Computed values

Task: estimate the SevenNet-l3i5 (machine-learned potential) result for Zr₃GeO₈ [#47].
Answer: energy of formation -2.7 eV per atom

Task: estimate the DFT-PBE result for TiOS [#65].
Answer: energy of formation -2.0 eV per atom

Q: What does MACE-MPA-0 (machine-learned potential) give for VMn₂Al [#221]?
A: The energy of formation is -0.3 eV per atom.

Task: estimate the rev-vdW-DF2 result for Ge₂In₂O₅ [#164].
Answer: energy of formation -1.2 eV per atom